a-InGaZnO (In:Ga:Zn = 1:3:2), Zn atom (bonded to 5 O at 2.03 to 2.19 Å), quenched sample no. 8, free of defects by HSE06 on r²SCAN geometries (remark: such values missed their lab check; a learned potential made the glass) -> C_Q (e²qQ/h) of ⁶⁷Zn 28.2 MHz
hydroxyl-terminated wurtzite ZnO(0001) with bridging OH at a surface density of 5.6 nm⁻², surface Zn atom (bonded to 3 O, and to F of the adsorbate; 1.2 Å below the adsorbate-free surface's top heavy atom) beside reacted NF3 (split into NO (with O from the slab, on O) and 3 × F (on Zn)), areal coverage of 0.92 per square nanometer by r²SCAN ΔSCF on r²SCAN+rVV10 geometries (remark: its lab check passed, but had no case like this; the slab has an unscreened polarization field; other products may be lower) -> relaxation contribution to the Zn 2p3/2 chemical shift with respect to the substrate peak 0.49 eV
reactant complex (RC) for the ligand-exchange reaction WBr5 + SiH3N(CH3)2 → W(N(CH3)2)Br4 + SiH3Br in the gas phase, spin doublet by ωB97X-D3(BJ) -> d(Si–Br) for the bond formed by the reaction 3.15 angstrom, MBO(Si–Br) for the bond formed during the reaction 0.08
β-Si3N4(0001) with 6.0 F and 6.0 NH per nm², C atom (bonded to 3 H and C; 1.6 Å above the adsorbate-free surface's top heavy atom) of intact adsorbed AlEt3, coverage 0.67 per nm² by r²SCAN ΔSCF on r²SCAN+rVV10 geometries (remark: not checked against measurements; at best metastable, as a reacted form is lower) -> E_B(C 1s) − E_B(C 1s of C bonded to 3 H and C in gaseous AlEt3) -0.98 eV, initial-state part of the C 1s binding-energy shift relative to C bonded to 3 H and C in gas-phase AlEt3 0.10 eV, screening contribution to the C 1s CLS with respect to C bonded to 3 H and C in AlEt3(g) -1.08 eV
bare CaO(100), reaction Ca* + MoF6(g) → [1 Mo in Ca's place, with 4 F adsorbed]* + CaF2(g) at a top Ca atom (originally bonded to 5 O), 1.37 nm² cell by HSE06-D3(BJ)//r²SCAN+rVV10 (remark: not checked against measurements) -> ΔE of the conversion reaction -4.81 eV
a shorted capacitor of polar (Pca21) Hf0.5Zr0.5O2 (001) between Mo(110) electrodes, 8 cation planes thick, ordered alloy, bcc Mo strained to fit the film, abrupt single-domain model, polarization counted from cubic fluorite, with Mg in place of all the outermost cations and 1 O removed for each outermost cation at its top interface, polarized away from the top interface, planes counted from the interface that the polarization points away from by r²SCAN+rVV10 (remark: not checked against measurements; the film became distorted at an interface) -> g(E_F) for cation layer 1 0.015 per eV per cation, g(E_F) for cation layer 2 0.0043 per eV per cation, g(E_F) for cation layer 3 0.00043 per eV per cation, g(E_F) for cation layer 4 3.4e-05 per eV per cation, g(E_F) for cation layer 5 4.6e-05 per eV per cation, g(E_F) for cation layer 6 0.00059 per eV per cation
amorphous phase of HfSiO4, reaction Si-O + HBr → Si-Br + H-O of one molecule with one Si-O bond, at one Si–O–Si bridge of 130° chosen for a low-energy transition state and product, scissile bond 1.6 Å, 4 O around the attacked Si, 2 Si around the leaving O by r²SCAN on r²SCAN+rVV10 geometries (remark: the same calculation in r2SCAN+rVV10 missed its lab check on reaction energies; a learned potential made the glass; the search is unsure in glasses with a metal; the attacked bond doesn't fully break) -> reaction energy ΔE referenced to the isolated molecule and the bare glass, negative if favorable -0.08 eV
clean c(4×4)α-reconstructed GaAs(001) surface, reaction AsH2C(CH3)3(g) → AsHC(CH3)3* + H* (dissociative adsorption; AsHC(CH3)3 goes to the Ga atom and H to the As atom) at the two atoms of one dimer (bare Ga and bare As), central dimer of the block, 1.28 nm² surface cell by r²SCAN+rVV10 (remark: not checked against measurements) -> adsorption energy before reaction, E(adsorbed) − E(separated) -1.14 eV, E_rxn (product vs. separated reactants) -0.89 eV
gas-phase ligand exchange Pt(CH3)3Cp + Zn(C2H5)2 → Pt(C2H5)(CH3)2Cp + Zn(C2H5)(CH3) by ωB97M-V on a saddle from the learned potential OrbMol-v2 (remark: not checked against measurements; DFT didn't confirm this saddle) -> ΔE_el(separated reactants → TS) for step 1 of 2 on the singlet potential energy surface 151.2 kJ mol⁻¹
MgZnSe2 [P-4m2], interstitial Au, an ordered alloy by HSE06 (remark: a lower state may be missing; a further charge may be stable; this method missed its lab check) -> q_max (stable charge states) 1 e, lowest stable charge state -1 e
amorphous In-Zn mixed oxide with a molar In-to-Zn ratio of 5:1, O atom (bonded to 4 In at 2.12 to 2.63 Å), quenched sample no. 4, free of defects by HSE06 on r²SCAN geometries (remark: such values missed their lab check; a learned potential made the glass) -> ¹⁷O C_Q 3.38 MHz
the reactant complex of the gas-phase ligand exchange TaHCl4 + BH3 → TaH2Cl3 + BH2Cl, singlet by ωB97X-D3(BJ) -> Mayer bond order (MBO) of the additional H–B bond linking the reactants 0.61, sum of Hirshfeld charges on the atoms of the first reactant 0.08 e
InGaZnO4 (amorphous, low density, 5.53 g/cm³), O atom (bonded to 2 In and 2 Ga; 3.28 Å from the defect) at an O vacancy with one H 2.6 Å away (charge -1; as H on metal; the missing O was bonded to 2 In and 1 Zn; the metals nearest to the vacant site are In at 1.5 Å, In at 1.9 Å, Zn at 3.3 Å, Zn at 3.4 Å and Zn at 3.5 Å) by r2SCAN (remark: such values missed their lab check; a learned potential made the glass; the structure isn't a minimum in HSE06; metals trap two of the electrons, and in HSE06 such forms are almost never as stable as charge +1) -> ¹⁷O C_Q 2.28 MHz, asymmetry η_Q of the quadrupole coupling tensor 0.78
gaseous GeCl2(py), name: dichloro(pyridine)germanium by binary-encounter-Bethe (BEB) theory on G0W0 levels//ωB97X-D3(BJ) (remark: this method missed its lab check) -> peak electron-impact total ionization cross section (TICS) 24.1 Å²
the reaction Si3H8* → SiH3SiHSiH3* + H* on Si-terminated CoSi2(111) precovered with 3.6 CO per nm², 1.12 nm² cell by harmonic transition-state theory on rev-vdW-DF2 (remark: this method missed its lab check on clean surfaces' barriers; an adsorbed state may be short-lived) -> log10 k_b (s⁻¹ per site, unit coverages) at 300 °C 3.5
clean Ru(0001) surface, Ta atom (bonded to 4 N, and to Ru of the surface) of intact adsorbed Ta(NtBu)(NEt2)3, areal coverage of 0.63 per square nanometer by r²SCAN+rVV10 -> Ta-N bond length (min) 1.93 angstrom, d_max(Ta–N) 2.31 angstrom, length of the Ta-Ru bond to the substrate 2.49 angstrom, height relative to the topmost heavy atom of the surface before adsorption 2.3 angstrom
interstitial In near the interface of amorphous SiO2 on amorphous InGaZnO4 (model 2), 5.1 Å into the amorphous InGaZnO4 from interface 1, bonded to 5 O at charge +3, Fermi level at the VBM of amorphous InGaZnO4, against tetragonal In by HISS (remark: one site in one model; includes a wider rearrangement of the stack; the defect moves or rebonds away from this site; not converged with the cell's size; an unsure charge correction; a hybrid's energy for a metal is a doubtful reference; not checked against measurements) -> E^f (q = +3) -8.60 eV
amorphous In3GaZn2O8 capped with amorphous Al2O3, O atom (bonded to 2 Al at 1.74 to 1.78 Å with an angle of 121°; 2.4 Å from the defect's centre; 0.4 Å into the amorphous In3GaZn2O8 from the interface) at C on O's site with added H (charge +5; 0.7 Å into the amorphous In3GaZn2O8 from the interface) in a stack by r²SCAN ΔSCF on HSE06 geometries (remark: atoms' shifts narrowly missed their lab check; one small model of the interface; includes a wider rearrangement of the stack; an unsure alignment; atoms move off their sites) -> O 1s core-level shift with respect to the mean binding energy in the interior of a-In3GaZn2O8 without the defect 0.09 eV
amorphous Ga-Zn oxide (Ga:Zn = 5:1), O atom (of a hydroxyl; neighbours Ga at 1.87 Å (which has 4 O), Ga at 1.91 Å (4 O); H at 1.009 Å; 1.01 Å from the defect) at interstitial H (charge +1; as a hydroxyl; nearest metals Ga at 2.4 Å, Ga at 2.5 Å, Ga at 2.5 Å, Zn at 3.0 Å and Ga at 3.1 Å) by LAK ΔSCF on r²SCAN geometries (remark: a learned potential made the glass; without the cell's charged background, about 0.2 eV higher per unit of positive charge) -> oxygen 1s core-level binding energy minus its mean value in the film without defects 1.98 eV
Mo [Im-3m, No. 229], cleavage through a sheet of S on Mo sites in the (100) plane, 1 S per 4 primitive in-plane unit cells (planar density 2.52 × 10¹⁴ cm⁻²), electrically neutral cell, fracture plane between layers initially 1.58 Å apart by RPBE on rescaled r²SCAN geometries (remark: not checked against measurements; may be of another magnetic state) -> relaxed cleavage energy (sum over both faces) 4.86 J m⁻²
reaction Ir(EtCp)(cod)* → Ir(cyclo[C(CHCH3)CHCHCHCH])(cod)* + H* on Ir(211) precovered with 7.7 O per nm², 1.82 nm² cell, cod: 1,5-cyclooctadiene by RPBE//rev-vdW-DF2 (remark: the clean surface was searched harder than the layer; it binds differently on the clean surface) -> change in transition-state energy from the clean surface, with both energies relative to the gas 0.72 eV
V2AlC [P63/mmc], Ca migration by the vacancy mechanism, on Al's site, paired with a vacancy of Al by r2SCAN -> μ(Ca) at the transition state 0 Bohr magnetons, V_rel (saddle point) 12.0 Å³, closest Ca-V contact in the saddle-point configuration 2.64 angstrom, closest Ca-Al contact in the saddle-point configuration 2.87 angstrom
lanthanum-doped cubic SrTiO3 (space group Pm-3m), 12.5% Sr-site substitution, 2.1×10²¹ cm⁻³, neutral dopants arranged periodically, fixed undoped r2SCAN cell, without spin-orbit interaction by HSE06 on r²SCAN geometries (remark: not checked against measurements; forms that distort the whole host were lower) -> VBM shift upon doping, with host-core alignment -0.143 eV, spectral weight retained by the valence band edge 99 %, proportion of the VBM wavefunction residing on La 0.4 %, CBM energy of the doped crystal relative to the pristine CBM, after alignment at the host cores 0.030 eV, CBM spectral weight 99 %, La contribution to the conduction band minimum 0.7 %
a shorted capacitor of polar (Pca21) ZrO2 (111) between Ru(0001) electrodes, 6 cation planes thick, hcp Ru strained to fit the film, abrupt single-domain model, polarization counted from cubic fluorite, with 1/2 O removed for each outermost cation at its top interface, polarized toward the top interface, at the interface that the polarization points toward by r²SCAN+rVV10 (remark: not checked against measurements) -> interlayer spacing between the last cation layer of the film and the first electrode layer 2.47 angstrom, out-of-plane buckling of the electrode's atomic layer adjacent to the film 0.14 angstrom, area-normalized Bader charge of the adjacent half-electrode -3.74 e/nm², avg. Bader charge, outermost film O -1.28 e, maximum protrusion of film oxygen beyond the film's outermost cations 0.41 angstrom
HfO2/SiO2 on Si0.75Ge0.25(001) strained to Si, O atom (bonded to 1 Si at 1.62 Å and 1 Al at 1.69 Å with an angle of 133°; bonded to the added Al; 0.1 Å into the amorphous SiO2 from the Si0.75Ge0.25/SiO2 interface at the channel's lower face) at a Si dangling bond (backed by two Ge and one O) with Al in place of the Si (charge 0; 0.7 Å into the Si0.75Ge0.25 from the Si0.75Ge0.25/SiO2 interface at the channel's lower face) in a stack by PBEsol ΔSCF on HSE06 geometries (remark: atoms' shifts narrowly missed their lab check; one small model of the interface; the alloy is an ordered stand-in) -> ΔE_B(O 1s) relative to the same atom in the defect-free system -0.60 eV, O 1s binding-energy shift excluding final-state screening, vs. the same atom with no defect -0.49 eV, final-state component of the O 1s CLS vs. the same atom in the defect-free cell -0.11 eV
Zn2SnO4 (P4122) doped to 3.1×10²¹ cm⁻³ with Cl on the O sublattice (6.25% of sites), periodic array of neutral dopants, site beside 3 Zn and 1 Sn, at the undoped r2SCAN lattice, no spin-orbit coupling by LAK on r²SCAN geometries (remark: not checked against measurements) -> ratio of doped to pristine band group velocity at the Fermi level, with supercell folding corrected for 0.94, unfolded spectral weight at the Fermi wave vector k_F 90 %, site-projected band weight on Cl (Fermi surface) 3.6 %, contribution of the replaced host atom to the band at the Fermi surface before doping 3.4 %
MgZnO2, Pmc2₁ phase, with 12.5% of Zn replaced by Sb (2.6 × 10^21 cm^-3), ordered alloy, charge-neutral dopants repeated periodically, cell at the pristine-host r2SCAN lattice, dopant site symmetry m (Cs), spin-orbit omitted by LAK on r²SCAN geometries (remark: not checked against measurements; the host is distorted throughout the cell; another form is close in energy, and other methods may prefer it) -> magnetic moment per impurity atom 1 Bohr magnetons, atom-resolved magnetic moment M(Sb) 0.37 Bohr magnetons, magnetic moment on the ligands of Sb 0.23 Bohr magnetons
Ga7AlAs8 [F-43m], interstitial Cl, an ordered alloy by r²SCAN with HSE06 band edges (remark: a lower state may be missing; spin-orbit coupling matters here, and is left out) -> trap level E_t − E_v (+/-) 0.91 eV, trap depth E_c − E_t (+/-) 0.58 eV
fluorinated α-phase Al2O3(0001) with 15.3 F per square nanometre, reaction Al* + 3 F* + 3 Hdmae(g) → Al vacancy + Al(dmae)3(g) + 3 HF(g) (dmae = 2-dimethylaminoethoxide) at a top Al atom (originally bonded to 3 O and 3 F), A = 1.37 nm² per surface cell by r²SCAN+rVV10 (remark: this method missed its lab check on which materials etch) -> overall energy of reaction per atom etched 4.62 eV
homogeneous gas reaction SiH2I2 + GeH2 → GeH3SiHI2 (bond insertion) by r²SCAN-D4//ωB97X-D3(BJ) (remark: the same calculation in ωB97M-V missed its lab check on activation energies; part of the path wasn't followed, so the barrier may be higher) -> H(TS) − ΣH(isolated reactants) at 298 K for the singlet path -40.9 kJ mol⁻¹
gaseous Rh(CH3CH(CH3)O)(PF3)2 by ωB97X-D3(BJ) -> net dipole moment 2.74 D
a-InGaZnO (In:Ga:Zn = 2:1:2), O atom (bonded to 2 In and 1 Ga; 3.12 Å from the defect) at interstitial H (charge -1; as H on metal; nearest metals Ga at 1.7 Å, In at 1.8 Å, Zn at 3.0 Å, In at 3.0 Å and Zn at 3.1 Å) by LAK on r²SCAN geometries (remark: such values missed their lab check; a learned potential made the glass; usually not the lowest form at this charge; includes a lasting rearrangement of the glass) -> ¹⁷O C_Q 4.85 MHz